Computed values

Compound	System	Functional	Remark	a_iso(¹⁷O) [MHz]	Anisotropic part b of the ¹⁷O hyperfine interaction (A∥ = a_iso + 2b) [MHz]	¹⁷O C_Q [MHz]	net unpaired spin inside the atomic Voronoi polyhedron [electrons]
tetragonal GeO2	pair made of Al at the Ge position and N at the O position, charge +1, spin 1/2, about C1 symmetry, nucleus: O with 2 Ge at 1.85 to 1.87 Å and 1 Al at 1.92 Å, 2.39 Å from the atom with the most spin	DD-PBE0 on HSE06 geometries	this charge is never the stable one	-9.50	-12.3	6.32	0.068